Calculated properties

rev-vdW-DF2 on r2SCAN+rVV10 geometries run on amorphous Ta3N5, one Ar atom (remark: not checked against measurements; a learned potential made the glass; in some cells a lower path may be missing, or what the saddle joins is unconfirmed, or the barrier is only a lower bound for its path, or counted from a lower form of the glass) finished: median Ea for diffusion (highest transition state on the easiest route through the glass vs. the most stable site, n = 5 cells) = 4.60 eV